Simulation summary

According to PBEsol+SOC, Ti3Cu4 (#139) ((001) plane strained biaxially by +2.4%) has a net magnetization of 0.1 Bohr magnetons per atom. According to GGA-PBEsol, CaZn7O12 (#204) (+3% biaxial (001) strain at constant perpendicular cell length) has a DOS within ~0.4 eV of EF of 0.973 states/eV per atom, an energy relative to the unstrained structure of 16.66 meV atom⁻¹ and an average in-plane stress (tensile positive) of 8.162 GPa. At the r²SCAN level, ZrNb2AlC2 (P63/mmc) shows a calculated E_gap of 0.0 eV. At the AM05 level, Ag5Cu (#123) shows a DOS within ~0.2 eV of EF of 0.264 states/eV per atom, a G_Hill of 30.58 GPa, an aggregate Young's modulus Y (VRH) of 84.52 GPa, an elastic tensor component C11 of 169.7 GPa, an elastic tensor component C12 of 72.80 GPa and an elastic tensor component C13 of 114.2 GPa. At the HSE level, Au2CuIn4 (#166) shows a ΔHf of -0.2 eV per atom. According to GGA-PBEsol, Ta3Ru4Ti (I4/mmm) has a calculated E_gap of 0.0 eV. At the GGA-PBEsol level, TlAsH4 (C2) shows a lowest q = 0 optical phonon frequency ν_opt (minus sign if imaginary) of 33.10 1/cm, an average electronic part of the relative permittivity of 8.398 and a n_avg (long-wavelength limit, mean over directions) of 2.898. According to OFR2, Sc4O3 (#139) (in the Y4O3 lattice) has a DOS within ~0.2 eV of EF of 0.799 states/eV per atom. According to r²SCAN, NbCo2Al6 (#69) has a DOS within ~0.2 eV of EF of 0.568 states/eV per atom. At the HSE level, CsBiSSe (#160) shows a ΔHf of -0.8 eV per atom. At the r2SCAN+rVV10 level, Mo2O2ICl7 (P1) (+0.75% biaxial strain in the (100) plane) (remark: doubtful) shows a reciprocal of the direction-averaged inverse hole effective mass of 3.339 mₑ. According to r²SCAN, CrAl3 (I4/mmm) (+1% uniaxial strain along [001]) (remark: not the ground state) has a net magnetization of 0.6 Bohr magnetons per atom.